We ran PBE0-D3(BJ) on gaseous Ti(C5Me5)(OtBu)3 and found that its minimum Ti-C distance from the central atom to a ligand is 2.402 Å, its longest Ti–C distance from central atom to ligand is 2.418 Å, its Ti-O bond length (central atom to ligand) is 1.810 Å, its intrinsic atomic orbital charge on the central Ti is 1.43 e and its QTAIM atomic charge q(Ti) at the central atom is 2.20 e. When solid Ru(C10H14)(acac)2 (C10H14 has SMILES CC1=CCC2C=CCC1C2) (molecular crystal, space group P21/c, 4 formula units per primitive cell) is calculated with rev-vdW-DF2 (remark: this method missed its lab check on differences between like compounds; this functional's sublimation energies depend on the pseudopotentials), the ΔE_sub (static, no vibrations) is 132.3 kJ/mol, the heat of sublimation at 298 K (approximated as static energy − 2RT) is 127.4 kJ/mol, the crystal dissociation energy into unrelaxed monomers is 136.6 kJ/mol and the energy of the gas-phase optimised molecule relative to the isolated molecule in its crystal conformation is -4.2 kJ/mol. When substitutional defect Cu_Mo in an unsupported 2H-MoS₂ sheet one monolayer thick is calculated with HSE (remark: such sites, shapes and spins missed their lab check), the dNN(Cu–S), q = +1 is 2.31 Å, the Bader partial charge on the Cu atom, cell charge +1 is 0.62 e, the total spin magnetisation (q = 0) is 5 Bohr magnetons, the dNN(Cu–S), q = 0 is 2.40 Å, the Bader partial charge on the Cu atom, cell charge 0 is 0.66 e and the total spin magnetisation (q = -1) is 4 Bohr magnetons. When β-SiZr (r2SCAN structure, axes c < a < b) is calculated with HSE, the Fermi velocity averaged over the Fermi surface is 7.18 ×10⁵ m/s. We ran ωB97X-D3(BJ) on gaseous ZrF(OH)2 (name: fluorodihydroxozirconium) and found that its zero-point energy EZP is 0.726 eV, its lowest normal-mode frequency (harmonic) is 57 cm-1 and its highest vibrational frequency in the harmonic approximation is 4012 cm-1. We ran harmonic transition-state theory on optB88-vdW//rev-vdW-DF2 on the reaction Rh(cyclo[CCH2CH2CHCHCH2CH2CH])(acac)* → Rh(acac)* + cyclo[CCH2CH2CHCHCH2CH2CH]* on Rh(211) (acac: acetylacetonate) (remark: the same calculation in rev-vdW-DF2 missed its lab check on barriers; the barrier may be far too high, as the path may not begin at the reactant's lowest pose; DFT didn't follow the whole path) and found that its log10(kf/s⁻¹) at 200 °C is 7.2, its log10(kf/s⁻¹) at 300 °C is 8.6, its log10(kf/s⁻¹) at 400 °C is 9.5 and its log10 of the reverse rate constant in s⁻¹ at 300 °C, per site at unit coverages is 5.5. We ran LAK ΔSCF on r²SCAN geometries on an In atom (with a share of the trapped electrons; neighbours O at 2.20, 2.22 and 2.22 Å; nearest metal In at 3.24 Å; 2.84 Å from the defect) at interstitial H (charge -1; as a hydroxyl; nearest metals Zn at 2.6 Å, In at 2.8 Å, In at 2.8 Å, Zn at 2.9 Å and Zn at 3.1 Å) in low-density a-InGaZnO₄ (ρ = 4.75 g/cm³) (remark: not checked against measurements; a learned potential made the glass; it may ionize in a larger cell; metals trap two of the electrons, and in HSE06 such forms are almost never as stable as charge +1; without the cell's charged background, about 0.2 eV higher per unit of positive charge) and found that its core-electron binding energy shift ΔCEBE of In 3d from the In mean in the defect-free film is -1.47 eV. We ran ωB97M-V/SMD//B3LYP-D4 on the first intermediate in the aqueous cleavage of the Si-Si bond of SiF3-SiH3 (a cluster model of silicon) by OH⁻ (3 further explicit waters, etchant at 1 mol/L, associative path; at this point: adduct) and found that its Si–Si(leaving group) Wiberg bond index is 0.90, its IAO charge on the central Si atom is 1.65 e, its IAO atomic charge on the departing Si atom is 0.29 e and its bond order (Wiberg) of the new Si–O linkage is 0.45. When hcp-Ru STGB (112̄2)[11̄00] with Zn solute (substituting for Ru 1.2 Å from the boundary plane, one solute atom per 0.95 nm²) is calculated with r²SCAN (remark: this method missed its lab check), the segregation energy relative to a substitutional site in bulk Ru (negative = favorable segregation) is -0.27 eV. We ran harmonic transition-state theory on optB88-vdW//rev-vdW-DF2 on the reaction AlH(iPr-amd)* → Al(iPr-amd)* + H* on Al-terminated θ-CuAl2(001) (iPr-amd: N,N'-diisopropylacetamidinate) (remark: the same calculation in rev-vdW-DF2 missed its lab check on barriers) and found that its log10(kf/s⁻¹) at 200 °C is 8.3, its log10(kf/s⁻¹) at 300 °C is 9.5, its log10(kf/s⁻¹) at 400 °C is 10.2 and its log10 of the reverse rate constant in s⁻¹ at 300 °C, per site at unit coverages is 13.0. We ran r²SCAN+rVV10 on the reaction MoO2Cl2 → MoO2Cl* + Cl* at a full inhibitor layer of trimethoxy(phenyl)silane (bound by SiPh(OMe)3 → SiC9H13O3* + ½ H2; 1.3 per nm²), less one molecule per cell, on clean Mo(110) (1.54 nm² cell) (remark: not checked against measurements) and found that its reaction energy to the adsorbed products, relative to the separated reactants is -5.51 eV. When the gas-phase dissociative ionization e⁻ + InF3(PMe3) → InF3⁺ + PMe3 + 2 e⁻ is calculated with ωB97M-V//ωB97X-D3(BJ) (remark: not checked against measurements), the minimum energy thermochemically required for the reaction at 0 K is 14.54 eV. When the gas-phase dissociation SnH(NMe2)2 → SnH(NMe2) + NMe2 is calculated with ωB97M-V//ωB97X-D3(BJ) (remark: not checked against measurements), the energy required to break the bond at T = 0 K is 0.97 eV. When copper in an interstitial position (Cuᵢ) in zinc-blende GaP (F4̄3m) (charge +1, no free-carrier scattering, 1e20 defects/cm³) is calculated with PBEsol (partly with r²SCAN force constants) + T-matrix and Boltzmann transport (remark: the same calculation in r2SCAN missed its lab check on dopants that give free carriers; the defect's scattering is probably a little low; may not be converged in the phonon mesh), the κ_lat at room temperature with defect-induced IFC changes alone (defect mass set to zero) is 57.6 W/m-K. We ran r²SCAN on N on O's site in amorphous In-Ga oxide (In:Ga = 1:2) (charge +1, as N bonded to an O, with O bonded to Ga at 1.88 Å, Ga at 2.14 Å, and N bonded to Ga at 1.95 Å, Ga at 1.97 Å, Ga at 2.00 Å) (remark: a learned potential made the glass) and found that its O–N bond distance is 1.531 Å, its largest harmonic vibrational wavenumber with only the defect atoms free to move is 812 cm-1, its Bader partial charge on that oxygen is -0.91 e and its Bader partial charge on that nitrogen is -0.95 e. When a single Ti atom on free-standing monolayer 1H-MoS₂ doped with O at both S sites of one column is calculated with r²SCAN+rVV10 (remark: this method missed its lab check; a lower state that displaces an atom of the sheet isn't counted), the maximum binding energy over all sites, relative to the free atom (positive = bound) is 3.38 eV, the energy at the most stable site relative to bulk Ti is 1.50 eV and the ΔE at the most stable site, relative to an adatom on the defect-free sheet is -0.94 eV. We ran r²SCAN+rVV10 on the Wulff shape of non-polar orthorhombic (Pbcn) HfO2 (with water at a chemical potential of -1.0 eV from a free molecule's energy at 0 K, built from the faces (001), (010), (011), (100), (101), (110), (111)) (remark: not checked against measurements) and found that its area share of the (101) faces is 5 %. When the gas-phase dissociative electron attachment e⁻ + SiEtF → SiEt⁻ + F is calculated with ωB97M-V//ωB97X-D3(BJ) (remark: not checked against measurements), the minimum energy thermochemically required for the reaction at 0 K is 5.61 eV. When H_i defect in amorphous Ga-Zn oxide, cation ratio Ga:Zn = 5:1 (174-atom sample no. 4, Fermi level at the conduction band minimum, against ½H2) is calculated with HSE06 (relaxed in HSE06) (remark: a learned potential made the glass; not checked against measurements; includes a lasting rearrangement of the glass), the formation energy of the charge -1 defect at its most stable site as an OH group with two electrons trapped alongside is 0.16 eV. When an isolated pair of neutral B and Te atoms (lowest electronic state found, relative to the separate atoms) is calculated with scalar-relativistic Hartree-Fock (remark: not checked against measurements), the interatomic potential at 0.15 Å is 8604.4 eV, the interatomic potential at 0.2 Å is 5059.1 eV, the interatomic potential at 0.25 Å is 3172.6 eV, the interatomic potential at 0.3 Å is 2090.9 eV, the interatomic potential at 0.35 Å is 1447.9 eV and the interatomic potential at 0.4 Å is 1046.0 eV. When Si₃Ge (space group P-4m2) in which In replaces 0.694% of the Si atoms (2.5×10²⁰ cm⁻³) (ordered alloy, periodic array of neutral dopants, site beside 2 Si and 2 Ge, at the undoped r2SCAN lattice, site symmetry mm2, no spin-orbit coupling) is calculated with TASK on r²SCAN geometries (remark: not checked against measurements; another form is close in energy, and other methods may prefer it), the ΔE_VBM (doped minus undoped, host cores aligned) is 0.103 eV, the remaining spectral weight at the top of the valence band is 81 %, the VBM weight on In is 4.5 %, the ΔE_CBM (doped minus undoped, host cores aligned) is 0.018 eV, the unfolded weight at the conduction band edge Ec is 99 % and the In character at the bottom of the conduction band is 0.4 %. When the etch step SF4(g) → 2 F (each on 1 Al) + SF2 (on 1 N) (SF4 breaking its S-F bond) on bare (101̄0) surface of AlN (0.93 nm² cell) is calculated with rev-vdW-DF2//r²SCAN+rVV10 (remark: not checked against measurements), the product energy relative to the separated reactants is -5.58 eV. When the gas-phase dissociation RuF2(CO)4 → RuF2(CO)3 + CO is calculated with ωB97M-V//ωB97X-D3(BJ) (remark: not checked against measurements), the energy required to break the bond at T = 0 K is 1.01 eV. When one Ne atom in standard-density a-SiO₂ network prepared by the bond-switch technique (at one cell's lowest site, centred 3.04 Å from the nearest atom of the undisturbed glass, closest contact Ne to O 3.05 Å) is calculated with rev-vdW-DF2 on r²SCAN+rVV10 geometries (remark: not checked against measurements; the glass is a bond-switching model), the incorporation energy E_inc (free-gas reference, negative means bound) is -0.11 eV.